{"formula": "Mg4NbRh5", "sg": "P4/mmm", "case": "(101) facet, 12.2 Å slab", "xc": "HSE06 hybrid DFT", "workfunction [eV]": 3.63}
{"formula": "CrMoAs2", "sg": "Pmc21", "case": "(010) facet, 6.2 Å slab", "xc": "DFT-LDA", "workfunction [eV]": 3.79}
{"formula": "MgScCuZn", "sg": "F-43m", "case": "(110) facet, 9.0 Å slab", "xc": "HSE06 hybrid DFT", "workfunction [eV]": 3.77}
{"formula": "Ti2VSi2Ge", "sg": "Cmmm", "case": "(010) facet, 6.4 Å slab", "xc": "r2SCAN meta-GGA", "remark": "doubtful", "workfunction [eV]": 3.70}
{"formula": "TaTi2C3", "sg": "P-3m1", "case": "(11-20) facet, 9.2 Å slab", "xc": "HSEsol", "workfunction [eV]": 4.00}
{"formula": "BaCaPt", "sg": "P4/nmm", "case": "(100) surface, 11.8 Å film", "xc": "GGA-PBEsol", "workfunction [eV]": 2.62}
{"formula": "CoNi2Al2", "case": "(10-11)-cut slab, ~9 Å thick, indexed on the ordered crystal's axes, outermost Al replaced by Si", "xc": "HSE06 hybrid DFT", "remark": "doubtful", "workfunction [eV]": 4.40}
{"formula": "Au3SbBi2", "sg": "Cmcm", "case": "(100) surface, 20.4 Å film", "xc": "AM05", "workfunction [eV]": 4.09}
{"formula": "Ni3P", "case": "(001) film, about 10 Å thick, with Pt for the outermost Ni", "xc": "GGA-PBEsol", "workfunction [eV]": 4.71}
{"formula": "ZrCoSi", "sg": "Pnma", "case": "(001) facet, 10.6 Å slab", "xc": "r2SCAN meta-GGA", "workfunction [eV]": 3.36}
{"formula": "Ag3Te2", "sg": "P-421m", "case": "(001) facet, 10.2 Å slab", "xc": "r²SCAN+SOC", "workfunction [eV]": 5.19}
{"formula": "LaIr2B2C", "sg": "I4/mmm", "case": "(100) facet, 5.8 Å slab", "xc": "v2-sregTM", "workfunction [eV]": 4.22}